Formula	Space group	Theory	Result
LaAuAs	P3m1	r²SCAN	quadrupole coupling size (Au) 70.9 MHz; highest NQR line (Au) 35.4 MHz
monoclinic AuMgF₆	C2/c	r²SCAN	quadrupole coupling size (Au) 391 MHz; highest NQR line (Au) 195 MHz
KHgRhCl6	P-31c	r2SCAN+rVV10	quadrupole coupling size (Hg) 83.3 MHz; highest NQR line (Hg) 41.7 MHz
SrLa2YIr	P4/mmm	r²SCAN	quadrupole coupling size (Ir) 545 MHz; highest NQR line (Ir) 273 MHz
CsAuSe2	Cmcm	r2SCAN+rVV10	quadrupole coupling size (Au) 282 MHz; highest NQR line (Au) 146 MHz
monoclinic HgKBrF₂	P2₁/m	r2SCAN+rVV10	quadrupole coupling size (Hg) 238 MHz; highest NQR line (Hg) 132 MHz
orthorhombic Ir₂Ni₃La	Cmmm	r²SCAN	quadrupole coupling size (Ir) 450 MHz; highest NQR line (Ir) 232 MHz
tetragonal AuIrZr₂	P4/mmm	r²SCAN	quadrupole coupling size (Ir) 82.1 MHz; highest NQR line (Ir) 41.1 MHz; field gradient Vzz (Au) -6.95 ×10²¹ V/m²; field gradient's asymmetry (Au) 0.00; quadrupole coupling size (Au) 91.9 MHz; highest NQR line (Au) 46.0 MHz
Sr2Au6In	P-3m1	r²SCAN	quadrupole coupling size (Au) 129 MHz; highest NQR line (Au) 66.0 MHz
tetragonal CuIr₂Ti	P4/mmm	r²SCAN	quadrupole coupling size (Ir) 297 MHz; highest NQR line (Ir) 154 MHz
monoclinic AuCsBr₄	C2/c	r2SCAN+rVV10	quadrupole coupling size (Au) 59.2 MHz; highest NQR line (Au) 31.1 MHz
hexagonal Ir₃BaGe₂	P6/mmm	r²SCAN	quadrupole coupling size (Ir) 115 MHz; highest NQR line (Ir) 58.4 MHz
YbMgAu	Pnma	r²SCAN	quadrupole coupling size (Au) 192 MHz; highest NQR line (Au) 108 MHz
tetragonal IrRuCa₂Si₂	P4̄m2	r²SCAN	quadrupole coupling size (Ru) 61.0 MHz; highest NQR line (Ru) 18.3 MHz; field gradient Vzz (Ir) 21.1 ×10²¹ V/m²; field gradient's asymmetry (Ir) 0.00; quadrupole coupling size (Ir) 416 MHz; highest NQR line (Ir) 208 MHz
tetragonal Au₂CaGe₂	I4/mmm	r²SCAN	quadrupole coupling size (Au) 48.1 MHz; highest NQR line (Au) 24.1 MHz
tetragonal Zn₆Au₂La	P4/mmm	r²SCAN	quadrupole coupling size (Au) 148 MHz; highest NQR line (Au) 74.0 MHz
trigonal IrPdCoO₆	P3̄1c	r2SCAN+U	quadrupole coupling size (Ir) 144 MHz; highest NQR line (Ir) 72.0 MHz
monoclinic IrY₃Sr	P2₁/m	r²SCAN	quadrupole coupling size (Ir) 485 MHz; highest NQR line (Ir) 249 MHz
Mg2Ir2Si	C2/c	r²SCAN	quadrupole coupling size (Ir) 702 MHz; highest NQR line (Ir) 355 MHz
orthorhombic Al₁₀Ir₂Ca	Cmcm	r²SCAN	quadrupole coupling size (Ir) 104 MHz; highest NQR line (Ir) 52.9 MHz
tetragonal IrCa₂O₄	I4₁/acd	r²SCAN	quadrupole coupling size (Ir) 323 MHz; highest NQR line (Ir) 161 MHz
monoclinic Au₂KRb₃As₂	Pm	r2SCAN+rVV10	quadrupole coupling size (Au) 683 MHz; highest NQR line (Au) 342 MHz
tetragonal Zn₃IrSr	P4/nmm	r²SCAN	quadrupole coupling size (Ir) 226 MHz; highest NQR line (Ir) 113 MHz
orthorhombic IrCa₄Sr	Immm	r²SCAN	quadrupole coupling size (Ir) 456 MHz; highest NQR line (Ir) 234 MHz
Au2HfGa	I4/mmm	r²SCAN	quadrupole coupling size (Hf) 363 MHz; highest NQR line (Hf) 77.7 MHz
rhombohedral IrRu₂Ba₃O₉	R3̄m	r²SCAN	quadrupole coupling size (Ir) 402 MHz; highest NQR line (Ir) 201 MHz
hexagonal Au₃Ir₂Ti₃	P6̄2m	r²SCAN	quadrupole coupling size (Ir) 77.2 MHz; highest NQR line (Ir) 38.6 MHz; field gradient Vzz (Au) 19.7 ×10²¹ V/m²; field gradient's asymmetry (Au) 0.41; quadrupole coupling size (Au) 260 MHz; highest NQR line (Au) 134 MHz
rhombohedral HgSrF₆	R3̄m	r²SCAN	quadrupole coupling size (Hg) 101 MHz; highest NQR line (Hg) 50.4 MHz
orthorhombic HfAuN	Pmmn	r²SCAN	quadrupole coupling size (Hf) 1738 MHz; highest NQR line (Hf) 367 MHz
tetragonal Ir₂RuW₃	P4/mmm	r²SCAN	quadrupole coupling size (Ir) 61.4 MHz; highest NQR line (Ir) 30.7 MHz
LaRuIrP2	P4/nmm	r²SCAN	quadrupole coupling size (Ru) 8.25 MHz; highest NQR line (Ru) 2.48 MHz; field gradient Vzz (Ir) 0.57 ×10²¹ V/m²; field gradient's asymmetry (Ir) 0.00; quadrupole coupling size (Ir) 11.2 MHz; highest NQR line (Ir) 5.61 MHz
Sr3AuIn3Ge2	P-62m	r²SCAN	quadrupole coupling size (Au) 28.6 MHz; highest NQR line (Au) 14.3 MHz